Simulation summary

Task: estimate the r2SCAN meta-GGA result for Sn substituting for Ti in Ti3InN (space group Pm-3m) (4.17% Sn) (remark: doubtful: the moment doesn't fit the electron count, so bands are partly filled on this k-mesh).
Answer: calculated energy of the lowest unoccupied state relative to the highest occupied state 0.000 eV

Task: estimate the SOGGA11-X result for K on the Ba site in cubic Ba2NbIrO6 (space group Fm-3m, no. 225) (1 in every 8 substituted).
Answer: calculated energy of the lowest unoccupied state relative to the highest occupied state 0.000 eV and maximum spin magnetic moment on a single atom 0.159 μ_B

Q: What does HSE06 hybrid DFT give for Bi on the Hf site (site 2 of 2) in orthorhombic HfSnO4 (space group Pmmm, no. 47) (1 in every 4 substituted)?
A: The calculated energy of the lowest unoccupied state relative to the highest occupied state is 0.000 eV.

Q: What does GGA-PBEsol give for Co on the Nb site in hexagonal LiNbO2 (lithium niobite) (space group P6_3/mmc, no. 194) (12.5% Co-doped) (remark: doubtful: the moment doesn't fit the electron count, so bands are partly filled on this k-mesh)?
A: The calculated energy of the lowest unoccupied state relative to the highest occupied state is 0.000 eV.